Simulation summary

Task: estimate the r²SCAN result for Pd$_{8}$Ge$_{2}$As [#71].
Answer: reflectivity for light of wavelength 450 nm 53 %, reflectivity for light of wavelength 550 nm 57 %, reflectivity for light of wavelength 633 nm 62 % and reflectivity for light of wavelength 650 nm 63 %

Task: estimate the r²SCAN result for Sc3IrC4 [C2/m].
Answer: g(E$_{F}$) 0.17 per eV per atom